Computed values

| crystal | symmetry | system | method | remark | result |
|---|---|---|---|---|---|
| one Zn atom inserted into a silicon-rich a-SiN:H network containing 13% hydrogen | - | +1 charge state, Fermi level at the middle of the gap, averaged over supercells using the most stable site in each | r2SCAN+rVV10 on r2SCAN geometries | not checked against measurements; the glass is a bond-switching model | dissolution energy relative to bulk Zn 2.08 eV; incorporation energy relative to an isolated Zn atom 0.39 eV |
| gaseous CoCl(OH)⁺ | - | cation of: chloro(hydroxo)cobalt | ωB97M-V//ωB97X-D3(BJ) | - | spin multiplicity of the lowest electronic state 5 |
| an SnS-type monolayer of SnS | - | at +2% strain along the zigzag axis with the other axis held, uniform polarization reversal at fixed lattice | HSE06 on r2SCAN+rVV10 geometries | not checked against measurements; not at this method's own saddle | switching energy barrier 85.48 meV per 4-atom cell |
| the asymmetric 33.6° grain boundary (-2 -13 5)/(-3 -3 2) (Σ33) in bcc Nb | - | - | PBEsol + Landauer transport | the same calculation in r2SCAN missed its lab check; a form of nearly equal energy has another resistance | resistance-area product 0.549 fΩ m²; mean electron reflection probability for incidence from the (2̄ 1̄3 5) grain 51.6 %; mean electron reflection probability for incidence from the (3̄ 3̄ 2) grain 50.7 %; Landauer–Büttiker conductance per unit area 0.9316 ×10¹⁵ S/m² |
| CH₃O on MnP-type RhSi(011), Si-terminated, in the b < a < c axis setting | - | - | rev-vdW-DF2 | - | net Bader charge of the adsorbate -0.80 e; work function shift on adsorption at 1 adsorbate per 1.58 nm² -0.06 eV; wavenumber of the stiffest harmonic adsorbate mode 3018 cm⁻¹ |
| amorphous hydrogenated silicon carbonitride (a-SiCN:H) containing 39 at.% hydrogen (Si₃₆N₂₂C₂₈H₅₄ model) | - | reaction Si-H + CH3OH → Si-OCH3 + H2 of one molecule with one Si-H bond, at one 1.49 Å bond picked as typical, with the attacked Si bonded to 2 H and 2 C, and the leaving H to 1 Si, with the molecule beside it, before it reacts | r2SCAN+rVV10 | the glass is a bond-switching model | Si(attacked)–H(leaving) distance 1.50 Å; interatomic distance from the attacked Si center to the O of the reacting molecule 3.55 Å; distance between the O of the molecule and the transferred H 0.97 Å; r(H···H) between the transferring and leaving atoms 1.83 Å |
| CoSi | P213 | interstitial F, most stable site, F next to 2 Si and 2 Co, F taken from F2 gas | r2SCAN+rVV10 on rescaled r2SCAN geometries | not checked against measurements | energy of solution ΔE_sol (ZPE not included) 2.83 eV; heat of solution with the ZPE correction calculated in r2SCAN 2.87 eV |
| amorphous Si3N4 with 4.3 NH2 and 4.3 NH per nm² | - | (cyclopentadienyl)tris(dimethylamido)hafnium adsorbed on a full inhibitor layer of acetylacetone (enol) (bound by Hacac + NH2* → C5H7O2* + NH3; 3.4 per nm²), less one molecule per cell,, 1.16 nm² cell | transition-state theory on optB88-vdW//r2SCAN+rVV10 | not checked against measurements; one patch of a glass that a learned potential made; the slab has a lower form; with estimated vibrations | Arrhenius E_des for intact molecular desorption at 250 °C 1.05 eV; base-10 logarithm of the rate constant for desorption of the intact molecule in s⁻¹ at 150 °C 6.6; base-10 logarithm of the rate constant for desorption of the intact molecule in s⁻¹ at 250 °C 9.0; base-10 logarithm of the rate constant for desorption of the intact molecule in s⁻¹ at 350 °C 10.6 |
| reaction MoCp(NO)* → Mo(Cp)* + NO* on Mo(110) | - | - | r2SCAN+rVV10//rev-vdW-DF2 | the same calculation in rev-vdW-DF2 missed its lab check; only an estimate, as no saddle converged | barrier height from the adsorbed reactant to the transition state 1.05 eV |
| non-crystalline In–Ga–Zn oxide with [In]:[Ga]:[Zn] = 3:1:2 | - | In atom (bonded to 4 O at 1.99 to 2.17 Å), pristine structure from quench run 4 | r2SCAN with semicore states | such values missed their lab check, which had only other elements; a learned potential made the glass | indium-115 quadrupolar coupling C_Q -385 MHz |
| the reaction SiH3N(CH3)2* → SiH2N(CH3)2* + H* on Ni/Si-terminated NiSi(111) precovered with 1.7 CH2CHCH2 per nm² | - | 1.16 nm² cell | RPBE//rev-vdW-DF2 | an adsorbed state may be short-lived; the reactant is unbound in this method, so this means little | barrier height from the adsorbed reactant to the transition state 0.06 eV |
| fcc Ir Σ7 (321)[1̄11] symmetrical tilt boundary containing Cl | - | substitutional at the most compressed Ir site, one solute per 0.83 nm² | r²SCAN | this method missed its lab check | segregation energy relative to a substitutional site in bulk Ir (negative = favorable segregation) -0.04 eV |
| freestanding Hf₀.₅Zr₀.₅O₂ membrane with (111) faces and 2 cation layers, derived from the monoclinic P21/c polymorph | - | Hf/Zr in alternate layers, double-sided adsorption, 4 H₂O per side, cell area 49 Å² | one-shot HSE06 on r2SCAN+rVV10 orbitals and geometries | the same calculation in r2SCAN+rVV10 missed its lab check | surface energy σ (mean of both faces, relative to the crystal and free H2O at 0 K) -0.1 J/m²; ΔE per adsorbed H₂O with respect to the clean film (negative when adsorption is favored) -1.025 eV |
| SiF2 adsorbed on Si-terminated NbSi2(10-12) | - | - | rev-vdW-DF2 | this method missed its lab check | adsorption energy E_ads (negative = bound) -1.80 eV; formation energy referenced to gas-phase HF, SiH₄ and H₂ -2.90 eV |
| 4H-SiC(0001), with one H on each top Si atom | - | band of the Si-H stretch of SiH bonded to three C (4 modes per cell) at the reacting site after the step Si-H* + MoO2Cl2 → Si-MoO2Cl* + HCl, 1.0 nm² cell | GGA-PBEsol | the product may have lower forms | mean length of the bonds involved in the stretch 1.500 Å |
| methylated amorphous SiO2 (a model of SiOCH), with 2.8 Si-CH3 and 1.4 OH per nm² | - | reaction O-H* + HfCp2Cl2 → O-Hf(C5H5)Cl2* + CpH (HfCp2Cl2 = dichlorobis(cyclopentadienyl)hafnium), 1.45 nm² cell | optB88-vdW//r2SCAN+rVV10 | r2SCAN+rVV10 missed its lab check on barriers; a lower path may exist; one patch of a glass that a learned potential made; the slab may have a lower form | E_TS − E_IS, with the adsorbed state as initial state (IS) 1.13 eV; transition-state energy referenced to the reactants at infinite separation 0.06 eV |